First-principles data

Calculations on Se₀.₇₈As₀.₂₂ glass with r2SCAN+rVV10 (remark: a learned potential made the glass) yield a density of 4.290 g/cm³, a Young's modulus of 12.5 GPa, a mean coordination of 2.22, a mean bond length of 2.399 Å and a formation energy of 0.0222 eV/atom.

With r2SCAN with HSE06's shift, we obtain for HfTiOx glass (Hf:Ti = 86:14) (remark: a learned potential made the glass) a theoretical Tauc gap of 4.24 eV and a refractive index at 633 nm of 2.151.

With DFT-r2SCAN, we obtain for indium gallium zinc oxide glass (Ga/(In+Ga+Zn) = 0.39, Zn/(In+Ga+Zn) = 0.09) (remark: a learned potential made the glass) a static dielectric constant of 14.3.

Calculations on La₀.₈₉Ti₀.₁₁Ox glass with r2SCAN with HSE06's shift (remark: a learned potential made the glass) yield a theoretical Tauc gap of 4.61 eV and a refractive index at 633 nm of 2.092.

Calculations on amorphous H40C30Si20N10 at 2.137 g/cm³ with DFT-r2SCAN (remark: a learned potential made the glass) yield a static dielectric constant of 6.49.

With r2SCAN+rVV10, we obtain for CH glass (atomic ratio C:H = 91:9, ρ = 2.276 g/cm³) (remark: a learned potential made the glass) a Young's modulus of 275 GPa, a mean coordination of 3.16, a mean bond length of 1.452 Å, a formation energy of 0.538 eV/atom and a pressure of 3.7 GPa.

With r2SCAN with HSE06's shift, we obtain for Zr₀.₇₇Hf₀.₁₄Ta₀.₀₉Ox glass (remark: a learned potential made the glass) a theoretical Tauc gap of 4.99 eV and a refractive index at 633 nm of 2.190.

With r2SCAN+rVV10, we obtain for La₀.₅₇Ti₀.₃₄Y₀.₀₉O₁.₆₇ glass (remark: a learned potential made the glass) a density of 5.562 g/cm³, a Young's modulus of 96.0 GPa, a mean coordination of the cations of 6.47, a mean bond length of 2.319 Å and a formation energy of -3.66 eV/atom.

With DFT-r2SCAN, we obtain for amorphous Al55Si30La15 oxynitride with 26% N (remark: a learned potential made the glass) a static dielectric constant of 11.0.

Calculations on amorphous B54Si31Na15 oxide with DFT-r2SCAN (remark: a learned potential made the glass) yield a static dielectric constant of 4.47.

With r2SCAN with HSE06's shift, we obtain for hafnium lanthanum oxynitride glass (Hf₀.₉₃La₀.₀₇O₁.₀₈₇N₀.₅₈₅) (remark: a learned potential made the glass) a theoretical Tauc gap of 3.52 eV and a refractive index at 633 nm of 2.369.

With DFT-r2SCAN, we obtain for Ta₀.₆₆Al₀.₁₆Zn₀.₁₂Zr₀.₀₆O₂.₁₃ glass (remark: a learned potential made the glass) a static dielectric constant of 16.0.

Calculations on In₀.₅₃Al₀.₂₁Zn₀.₁₆Sn₀.₁O₁.₄₇ glass with DFT-r2SCAN (remark: a learned potential made the glass) yield a static dielectric constant of 15.7.

Calculations on a-Si–C–H (16 at.% Si, 38 at.% C and 46 at.% H, ρ = 1.887 g/cm³) with r2SCAN with HSE06's shift (remark: a learned potential made the glass; this method failed a lab check: refractive index) yield a refractive index at 633 nm of 2.022.

Calculations on Ta₀.₅₅Si₀.₃₂La₀.₁₃O₂.₂₁ glass with DFT-r2SCAN (remark: a learned potential made the glass) yield a static dielectric constant of 13.5.

With r2SCAN with HSE06's shift, we obtain for S₀.₄₃Si₀.₃₆Se₀.₂₁ glass (remark: a learned potential made the glass; this method failed a lab check: Tauc gap, between like materials) a theoretical Tauc gap of 2.94 eV.